According to r2SCAN+D3(BJ), Nb$_2$WMoSe$_8$ (Pmm2) ((010) plane strained biaxially by +1%) has a density of states within about 0.4 eV of the Fermi level of 0.482 states/eV per atom.
At the vdW-DF-cx level, TaNbC$_2$ (P$\bar{6}$) ((0001) plane strained biaxially by -1.2%) shows a density of states within about 0.4 eV of the Fermi level of 0.475 states/eV per atom.